Formula  Space group  System  Method  Remark  Result
amorphous In-Ga-Zn oxide (In:Ga:Zn = 1:4:1)  -  O atom (bonded to 2 Ga at 1.76 to 1.81 Å), defect-free, quenched sample 7  LAK on r2SCAN geometries  such values missed their lab check; a learned potential made the glass  C_Q (e²qQ/h) of ¹⁷O 4.27 MHz
a-InZnO (In:Zn = 2:1)  -  In atom (bonded to 5 O at 2.05 to 2.40 Å), sample 5, generated by quenching, no defect introduced  LAK on r2SCAN geometries  such values missed their lab check, which had only other elements; a learned potential made the glass  ¹¹⁵In NMR quadrupolar coupling parameter C_Q 371 MHz
elementary step (CH₃)₃CNH₂(ads) → (CH₃)₃CNH(ads) + H(ads) on Mo(110) at a toluene precoverage of 1.1 nm⁻²  -  lateral cell area: 1.75 nm²  optB88-vdW//rev-vdW-DF2  the same calculation in rev-vdW-DF2 missed its lab check on clean surfaces' barriers; any barrier to entering the layer is left out  transition-state energy relative to the gas-phase reactant -0.59 eV
(101)-oriented α-cristobalite SiO₂ with a single-silanol surface concentration of 4.9 × 10¹⁴ cm⁻²  -  N atom (in C7H10HfN; bonded to 2 C and Hf; accepting an H bond from O) of the adsorbed product of the step O-Hf(C5H5)(NMe2)2* → O-Hf(C5H5)(NMeCH2)* + HNMe2 (earlier: HfCp(NMe2)3 binds at O-H and loses NMe2 as HNMe2), surface coverage 0.61 nm⁻²  HSE06 ΔSCF on r2SCAN+rVV10 geometries  not checked against measurements; the product may have lower forms  core-level N 1s binding-energy shift relative to N bonded to 2 C and Hf in gaseous HfCp(NMe2)3, a mean over 3 such atoms -0.09 eV
a-InZnO (In:Zn = 5:1)  -  Zn atom (with a share of the trapped electrons; neighbours O at 1.94, 1.96 and 2.06 Å; nearest metal In at 2.65 Å; 4.12 Å from the defect) at interstitial H (charge -1; as a hydroxyl; nearest metals In at 2.5 Å, In at 2.6 Å, In at 2.6 Å, In at 2.8 Å and In at 2.9 Å)  r2SCAN  a learned potential made the glass; it may ionize in a larger cell; metals trap two of the electrons, and in HSE06 such forms are almost never as stable as charge +1  Δn_s in the atomic sphere relative to the same atom without the defect 0.04
aluminium arsenide  F4̄3m  shear plane (111), shear direction [112̄], isotropic tension held at 2 GPa, remaining stresses relaxed, with the hydrostatically expanded crystal as the stress and strain reference  r2SCAN  -  bond distance r_Al–As (bond with the largest elongation, shear strain 17.5%) 2.503 Å; bond distance r_Al–As (bond with the largest elongation, shear strain 21%) 2.511 Å; bond distance r_Al–As (bond with the largest elongation, shear strain 24.5%) 2.520 Å; bond distance r_Al–As (bond with the largest elongation, shear strain 28%) 2.530 Å; bond distance r_Al–As (bond with the largest elongation, shear strain 31.5%) 2.542 Å; bond distance r_Al–As (bond with the largest elongation, shear strain 35%) 2.553 Å
bare monoclinic HfO2(-111)  -  surface O atom (bonded to H and 2 Hf; 0.1 Å above the adsorbate-free surface's top heavy atom) beside reacted CF3COOH (split into C2F3O2 (on Hf) and H (on O)), coverage 0.76 per nm²  PBEsol ΔSCF on r2SCAN+rVV10 geometries  its lab check passed, but had no case like this; other products may be lower  E_B(O 1s) (adsorbate-free surface E_vac = 0, calibrated to one experimental line) 537.17 eV; O 1s chemical shift referenced to the substrate's own O 1s line 1.52 eV
Sn diffusion along the Σ7 (21-30)[0001] symmetric tilt grain boundary in hcp Ru  -  -  RPBE  the same calculation in r2SCAN missed its lab check  migration energy of the substitutional tin–ruthenium vacancy complex along [0001] 2.31 eV; migration energy of the substitutional tin–ruthenium vacancy complex along [45̄10] 3.22 eV; barrier to tin migration by an interstitial or interstitialcy mechanism along [0001] 1.83 eV; barrier to tin migration by an interstitial or interstitialcy mechanism along [45̄10] 3.08 eV
gallium mononitride  -  N-site vacancy adjacent to a Sn-on-Ga substitution, ground-state structure at each charge state q  DD-r2SCAN  not checked against measurements  relaxation volume (charge state +1, electron reservoir at the VBM) 4.8 Å^3; V_rel (q = +1, E_F = CBM) 10.8 Å^3; strain derivative of the defect formation energy, dE_f/dε, for biaxial tension in the (001) plane, q = +1, E_F at the VBM -100 meV/%; minimum ∂E_form/∂ε over orientations, uniaxial tension along [100] with lateral relaxation, charge state +1, Fermi level at E_v -80 meV/%; formation energy change per unit tensile strain under [100] uniaxial stress, highest value over orientations, q = +1, E_F at the valence band maximum 22 meV/%
gaseous InH2(NiPr2)  -  name: (diisopropylamido)dihydridoindium  binary-encounter-Bethe (BEB) theory on Hartree-Fock orbitals with an ωB97M-V threshold  this method missed its lab check  maximum total electron-impact ionization cross section 23.0 Å²
elemental silicon  Fd3̄m  Be_i at the interstitial-type Frank partial, Burgers vector 1/3⟨111⟩, line along ⟨110⟩, fault plane (111), core structure: 5/7 ring, with every atom fourfold, one defect per 15.4 Å of line  HSE06 on r2SCAN geometries  the same calculation in r2SCAN missed its lab check  dislocation binding energy for a Fermi level 0.19 eV above the valence band maximum, positive if attractive 0.90 eV; dislocation binding energy for a Fermi level 0.8 eV above the valence band maximum, positive if attractive 1.46 eV
bare Cu(100) surface  -  N atom (in H3N2; bonded to 2 H and N, and to Cu of the surface) of the adsorbed product of the step N2H4 → NHNH2* + H* (N2H4 dissociates at a bond to H), surface coverage 0.99 nm⁻²  PBEsol ΔSCF on r2SCAN+rVV10 geometries  not checked against measurements; the product may have lower forms  vacuum-referenced N 1s binding-energy shift (work function of the adsorbate-free surface added) vs. gas-phase N₂H₄ (N bonded to 2 H and N) -0.94 eV